formula	space group	case	method	crystal density [g/cm3]	cohesion energy [eV atom⁻¹]	total DOS at the Fermi energy [per eV per atom]
Cu₂As	#225	NSP calculation	r²SCAN+rVV10	7.49	3.76	0.376